DFT results

transition-state theory on rev-vdW-DF2//r2SCAN+rVV10 run on clean (100) surface of TiN, reaction SiMe3(NHSiMe3) → hmds* + H* (by N-H scission, with the H going to the surface's N; SiMe3(NHSiMe3) = hexamethyldisilazane), supercell area 1.16 nm², p_gas = 10 Pa (remark: this method missed its lab check on sticking probabilities; with estimated vibrations) finished: log10 of the surface reaction rate constant relative to the adsorbed state, k in s⁻¹, T = 250 °C = 3.4
HSE06 run on oxygen vacancy in a metal-insulator-metal structure with amorphous Al2O3 and Ru(0001) electrodes, distance to the outermost electrode plane 5.5 Å, interface 2, in am-Al2O3, coordination 3 Al, sheet density 10.5×10¹³ cm⁻² (remark: one site in one model; the charge is unsure; run without spin) finished: formal charge state of the defect at the electrode's E_F = 2 e